DFT results

Crystal; Space group; Functional; Result
Fe₃W(PO₄)₆; R3, no. 146; HSE06 hybrid DFT; calculated gap of one spin 4.05 eV
Ca2Pt2InGe3; Cm; r2SCAN meta-GGA; volume 20.0 Å³/atom
Ca₄HgSn₂; R3̄m, no. 166; r2SCAN meta-GGA; "mean Bader basin volume (Ca) 16.7 Å³; mean Bader basin volume (Hg) 35.1 Å³; mean Bader basin volume (Sn) 58.7 Å³"
SrGeRuO₅; C2/c, no. 15; r2SCAN meta-GGA; elastic constant (C46) 23.1 GPa
SrCd₂As₂; P3̄m1, no. 164; r2SCAN+rVV10; "electrons per atom (filled shells, Cd 4d) 10; band centre from the valence band top (filled shells, Cd 4d) -8.89 eV; electrons per atom (filled shells, As 4s) 1.8; band centre from the valence band top (filled shells, As 4s) -10.64 eV; electrons per atom (filled shells, As 4p) 4.8; band centre from the valence band top (filled shells, As 4p) -2.32 eV"
La8RuIr2Pd; P2/m; r2SCAN meta-GGA; "nearest neighbours (La–Ru) 2.80 Å; nearest neighbours (La–Ir) 2.83 Å; nearest neighbours (La–Pd) 2.94 Å"
Ba₇Nb₄MoO₂₀; P3m1, no. 156; r2SCAN shifted to the HSE06 gap; "refractive index at long wavelengths 2.03; electronic permittivity 4.14; refractive index at 589 nm 2.08; birefringence at long wavelengths 0.046; birefringence at 589 nm 0.050; Abbe number 32"
BeO; P6₃/m, no. 176; r2SCAN meta-GGA; "mean Bader basin volume (Be) 1.4 Å³; mean Bader basin volume (O) 14.7 Å³"
Sr₂NiIrO₆; P1, no. 1; r2SCAN+U; "elastic constant (C24) -6.3 GPa; elastic constant (C25) 1.2 GPa; elastic constant (C26) 4.8 GPa; elastic constant (C34) -3.2 GPa; elastic constant (C35) -1.2 GPa; elastic constant (C36) -3.7 GPa"
Ba₅LaPd₄; C2/m, no. 12; r2SCAN meta-GGA; "elastic constant (C11) 42.0 GPa; elastic constant (C12) 12.6 GPa; elastic constant (C13) 11.0 GPa; elastic constant (C22) 39.6 GPa; elastic constant (C23) 17.0 GPa; elastic constant (C33) 29.1 GPa"
Pt₂RhIn; P4/mmm, no. 123; r2SCAN meta-GGA; "mean Bader charge (Pt) -0.47 e; mean Bader charge (Rh) -0.11 e; mean Bader charge (In) 1.05 e"
Ra(BF₄)Cl; Pmn2₁, no. 31; r2SCAN meta-GGA; electron effective mass 0.47 m_e